one-shot HSE06 on r2SCAN+rVV10 orbitals and geometries predicts that a Pca2_1 Hf₀.₅Zr₀.₅O₂ (001) slab in vacuum (6 cation layers) (c is the polar axis, cation planes alternate between Hf and Zr, top and bottom surfaces each have 1 O replaced by 1 × 2 Cl per cell (26 Å²), face names follow the as-cut polarization) (remark: not checked against measurements) has an energy of the parent bulk crystal relative to the bulk monoclinic (P21/c) phase of 66.7 meV per cation.
RPBE//r2SCAN+rVV10 gives initially bare MgO(100), after replacing 5.7 O per nm² by 2 Cl each (1.41 nm² cell) (remark: a rebuilt layer, which a real surface needn't reach) a vacuum level shift relative to the unmodified surface, referenced to the electrostatic potential deep in the slab of 1.89 eV.
ωB97M(2)//PBE0-D3(BJ) gives the gas-phase reaction CH3CH2CH2CH3 → CH3CH2CH2 + CH3 (remark: not checked against measurements) a molar enthalpy of reaction at 298 K of 379.8 kJ/mol.
HSE06 (partly with r2SCAN force constants) + T-matrix and Boltzmann transport gives As on Ga's site in beta-Ga2O3 in C2/m (octahedral Ga site, charge +2, no free-carrier scattering, 1e20 defects/cm³, axes b < c < a) (remark: the same calculation in r2SCAN missed its lab check on dopants that give free carriers; the defect's scattering is probably a little low) a lattice contribution to the thermal conductivity parallel to a at room temperature of 11.5 W/mK, a κ_L along b at room temperature of 18.1 W/mK and a lattice thermal conductivity perpendicular to the ab plane at room temperature of 15.5 W/mK.
harmonic transition-state theory on optB88-vdW//rev-vdW-DF2 gives the reaction cyclo[C(CH2CH3)CHCH(O)CHCH]* + O* → cyclo[C(CHCH3)CHCH(O)CHCH]* + OH* on Ru(10-11) (remark: the same calculation in rev-vdW-DF2 missed its lab check on barriers) a log10 of the site-normalized forward rate constant in s⁻¹ at unit coverages, 200 °C of -0.1, a log10 of the site-normalized forward rate constant in s⁻¹ at unit coverages, 300 °C of 2.2, a log10 of the site-normalized forward rate constant in s⁻¹ at unit coverages, 400 °C of 3.8 and a log10 of the reverse reaction rate per site in s⁻¹ at unit coverages and 300 °C of 2.7.
a collision-limit estimate on PBE0-D3(BJ) gives the gas-phase reaction Ru(CO)4(NMe3) → Ru(CO)3(NMe3) + CO (remark: not checked against measurements) a common logarithm of an upper bound on the high-pressure-limit rate constant in s⁻¹ at 200 °C of 5.0, a common logarithm of an upper bound on the high-pressure-limit rate constant in s⁻¹ at 300 °C of 7.4 and a common logarithm of an upper bound on the high-pressure-limit rate constant in s⁻¹ at 400 °C of 9.0.
DD-r2SCAN predicts that a Cl–H defect pair (Cl_O–Hᵢ) in baddeleyite (zirconium dioxide) (ground-state configuration in each charge state) (remark: the supercell may bias an open shell's anisotropy; not checked against measurements) has a dΔE_f/dε for (001) in-plane biaxial strain (positive in tension), q = -1, ε_F = 0 at the VBM of -240 meV/% and a first derivative of the defect formation energy with respect to tensile strain, [100] uniaxial stress, q = -1, Fermi level pinned at the top of the valence band of -87 meV/%.
ωB97X-D3(BJ) gives gaseous Si(CH2SiMe3)F3⁻ (doublet, anion of: trifluoro(trimethylsilylmethyl)silane) (remark: the ion is at best metastable) a largest F-Si-F angle (at the central atom) of 165 degrees.
RPBE//rev-vdW-DF2 gives SiCl2CH3 adsorbed on Cu(111) (remark: the same calculation in rev-vdW-DF2 missed its lab check) an E_f (vs. CH₄(g), SiH₄(g), HCl(g), H₂(g)) of -0.94 eV.
ωB97M-V//PBE0-D3(BJ) gives the gas-phase reaction PdCp2 + H2O → PdCp(OH) + CpH (remark: not checked against measurements; the saddle lies below the separated products; a ground state's spin is unsure; the barrier from the reactants' complex may be much higher) an enthalpy of activation at 298 K (one step, relative to separated reactants) of 121.9 kJ/mol, an apparent Gibbs free energy barrier of the single step at 298 K and 1 bar, relative to infinitely separated reactants of 162 kJ/mol, an apparent Gibbs free energy barrier of the single step at 500 K and 1 bar, relative to infinitely separated reactants of 190 kJ/mol and an apparent Gibbs free energy barrier of the single step at 700 K and 1 bar, relative to infinitely separated reactants of 219 kJ/mol.
r2SCAN+rVV10 gives the reaction SiHCl3(g) → SiHCl2* + Cl* (dissociative adsorption; SiHCl2 goes to the Ge atom and Cl to the Si atom) at the two atoms of one dimer (bare Si and bare Ge) on strained Si₀.₇₅Ge₀.₂₅(001)-(2×1):H, lattice-matched in plane to Si (−1.0%), with the reaction site excluded from the H coverage (surface supercell of 2.36 nm²) (remark: not checked against measurements; one random arrangement of the alloy) an adsorption energy prior to reaction, negative for binding of -0.38 eV and a product energy referenced to the separated reactants of -2.17 eV.
PBE0-D3(BJ)//ωB97X-D3(BJ) gives the gas-phase dissociation MoCpH → MoH + Cp (remark: not checked against measurements; a ground state's spin is unsure) a bond strength (BDE, 0 K) of 2.94 eV.